Calculated properties

At the DFT-r2SCAN level, non-crystalline (B2O3)0.338(MgO)0.462(Al2O3)0.2 (remark: a learned potential made the glass) shows an εs of 6.50. According to DFT-r2SCAN, non-crystalline (SiO2)0.61(ZnO)0.39 (remark: a learned potential made the glass) has an εs of 6.03. According to r2SCAN with HSE06's shift, amorphous Ge21Te74Se5 (remark: a learned potential made the glass; this method failed a lab check: Tauc gap, between like materials) has a calculated Tauc gap of 0.535 eV. At the r2SCAN with HSE06's shift level, amorphous Zr80Hf20 oxide (remark: a learned potential made the glass) shows a calculated Tauc gap of 5.14 eV and a refractive index at a wavelength of 633 nm of 2.178.